Task: estimate the r²SCAN+rVV10 result for the etch step (*Si)2(*SiBr)SiBr + HBr(g) → (*Si)(*SiBr)SiBr2 + *SiH (HBr breaking the Si-Si back bond) on Si(100)-(2×1) passivated with one Br per dimer atom (two per dimer) (1.18 nm^2 surface supercell) (remark: other bonds change too).
Answer: zero-point vibrational energy correction to the barrier from the adsorbed state -0.02 eV and ZPE(TS) − ZPE(separated reactants) 0.00 eV

Task: estimate the r²SCAN+rVV10 result for the etch step (*O)SiF3 + HF(g) → *OH + SiF4(g) (HF breaking the last Si-O back bond; once the site has reacted with 2 HF) on a-SiO2, surface OH number density = 4.1 per nm² (site with one Si atom initially bonded to three F (1.56, 1.57, 1.57 Å) and one O (1.60 Å), 1.45 nm² surface cell) (remark: one patch of a glass that a learned potential made; one site of one small amorphous model; the surface is metastable, as it has a lower form).
Answer: zero-point vibrational energy correction to the barrier from the adsorbed state -0.09 eV, ZPE(TS) − ZPE(separated reactants) 0.00 eV, zero-point energy contribution to the adsorption energy prior to reaction 0.09 eV and ΔZPE of reaction (separated reactants → separated products) 0.08 eV